{"formula": "gallium(III) arsenide", "case": "(Sn_{Ga}–Mg_{Ga}) defect complex, charge state 0", "xc": "r2SCAN meta-GGA", "Bader charge on a single Ga atom at 4.5 Å from the defect centre [e]": 0.67, "mean QTAIM charge q(Ga) of 4 atoms 5.3 Å from the centre of the defect [e]": 0.67, "Bader charge on a single Ga atom at 6.0 Å from the defect centre [e]": 0.67}
{"formula": "gaseous MnCp(C2H4)(CO)2", "case": "name: dicarbonyl(cyclopentadienyl)(ethylene)manganese", "xc": "PBE0-D3(BJ)//ωB97X-D3(BJ)", "remark": "not checked against measurements; the double hybrid and the other functionals disagree", "ionization energy (adiabatic) [eV]": 6.86, "electron affinity (adiabatic, anion in loosely held pieces) [eV]": 0.32}
{"formula": "α-cristobalite SiO2(101) with 4.9 single silanols per nm²", "case": "reaction O-W(NtBu)2(NMe2)* + NH2 → O-W(NtBu)2(NMeCH2)* + NH3 (hydrogen abstraction by a radical; following O-H* + W(NtBu)2(NMe2)2 → O-W(NtBu)2(NMe2)* + HNMe2; the grafted W is bonded to one O of the surface), 1.63 nm² cell", "xc": "r2SCAN+rVV10", "ZPE contribution to Ea (from the adsorbed state) [eV]": -0.06, "ZPE(TS) − ZPE(separated reactants) [eV]": -0.02, "ΔZPVE from isolated reactants to isolated products [eV]": 0.05}
{"formula": "single Cu atom adsorbed on Al(111) with 1/4 of the top-layer Al atoms replaced by Cu", "xc": "transition-state theory on RPBE with r2SCAN+rVV10's prefactor", "remark": "not checked against measurements; the adatom is partly embedded, or the surface buckles under it; the added element's arrangement is assumed; the prefactor is assumed, and may be tenfold off", "exchange rate per path with a surface atom at 25 °C [s⁻¹]": 8.6e+06, "exchange rate per path with a surface atom at 100 °C [s⁻¹]": 1.2e+08, "exchange rate per path with a surface atom at 250 °C [s⁻¹]": 2.5e+09, "exchange rate per path with a surface atom at 400 °C [s⁻¹]": 1.3e+10}
{"formula": "HZO", "sg": "Pc", "case": "(Vac_{O}–Vac_{O}) defect complex, first O site with 2 Hf and 1 Zr neighbours (average 2.11 Å), second O site with 2 Hf and 2 Zr neighbours (average 2.19 Å), total moment 1 μB in the -1 charge state and 0 μB in the -2 state, -1 state in a metastable structure", "xc": "r2SCAN meta-GGA", "remark": "one charge is never the lowest (negative U); the host also self-traps holes; such values missed their lab check", "emission FWHM at 0 K for hole capture in charge state -2 [eV]": 0.39}
{"formula": "reaction of F⁻ and NH4⁺ with GeH(OH)2-GeH3 in water breaking the Ge-Ge bond (cluster model of Ge)", "case": "extra explicit H2O: 3, etchant: 1 mol/L, preassociated, pathway: direct, no adduct", "xc": "LC-ωPBE-D3(BJ)/SMD//B3LYP-D4", "remark": "this method missed its lab check; the change with temperature is unreliable; ωB97M-V's barriers for Ge and SiGe are far above those from measured etch rates", "base-10 logarithm of the per-bond Eyring rate in s⁻¹ at 80 °C and a pre-associated etchant concentration of 1 mol L⁻¹": -9.2}
{"formula": "HfAl3", "sg": "I4/mmm", "case": "isolated 3.05 nm thick (112) slab, TiAl3-type structure, 13-atomic-layer film", "xc": "PBEsol on rescaled r2SCAN geometries", "remark": "not checked against measurements", "per-atom excess energy E_exc vs. bulk (0 K) [eV per atom]": 0.118, "surface excess energy based on nominal area at 0 K [J/m²]": 1.70}
{"formula": "a-InGaZnO (In:Ga:Zn = 1:1:4)", "case": "Ga atom (bonded to 4 O; 3.00 Å from the defect) at interstitial H (charge -1; as H on metal; nearest metals Zn at 1.6 Å, Ga at 2.2 Å, Ga at 2.6 Å, Ga at 3.0 Å and Zn at 3.1 Å)", "xc": "r2SCAN meta-GGA", "remark": "such values missed their lab check; a learned potential made the glass; usually not the lowest form at this charge; includes a lasting rearrangement of the glass", "nuclear quadrupole coupling constant C_Q of ⁷¹Ga [MHz]": -21.1, "electric field gradient asymmetry parameter": 0.27}
{"formula": "the reaction PF2* → PF* + F* on Co/Si-terminated CoSi2(110)", "xc": "rev-vdW-DF2", "remark": "this method missed its lab check", "activation barrier relative to the adsorbed reactant [eV]": 0.60}
{"formula": "α-aluminum oxide", "case": "(O_{i}–La_{Al}) defect complex, charge -1, spin 1/2, about C1 symmetry, nucleus: O with 2 Al at 1.85 Å, 1 O at 1.87 Å and 1 La at 2.44 Å, part of the defect and with the most spin", "xc": "r2SCAN on HSE06 geometries", "remark": "this charge is never the stable one; in a test radical the isotropic part was over 25% off the all-electron value", "¹⁷O Fermi contact term [MHz]": -92.7, "A_dip(¹⁷O) (A∥ = A_iso + 2A_dip) [MHz]": -87.1}
{"formula": "a-InGaZnO (In:Ga:Zn = 5:1:6)", "case": "hydroxyl's O at interstitial H (charge +1)", "xc": "r2SCAN with a full core hole", "remark": "such values missed their lab check; a learned potential made the glass; some sites aren't minima in HSE06; some sites include a lasting rearrangement of the glass", "standard deviation (1σ) of the O K-edge absorption centroid shift over 30 sites [eV]": 0.22, "O K-edge absorption centroid shift relative to the same atom without the defect, averaged over the 11 sites coordinated by 2 In and 1 Zn [eV]": 0.92, "centroid shift of the O K-edge X-ray absorption, same atom with versus without the defect, mean over 7 sites bonded to 3 In [eV]": 1.07, "O K-edge absorption centroid shift relative to the same atom without the defect, averaged over the 8 sites coordinated by 1 In and 2 Zn [eV]": 0.93}
{"formula": "Mn-for-Si substitution at the Σ5 (210)[001] STGB of fluorite NiSi2", "case": "solute on the Si site 2.0 Å away from the interface plane, boundary area of 1.30 nm² per solute atom", "xc": "r2SCAN meta-GGA", "remark": "not checked against measurements", "energy of the segregated solute minus that of the solute on a substitutional site in bulk NiSi2 [eV]": 0.16}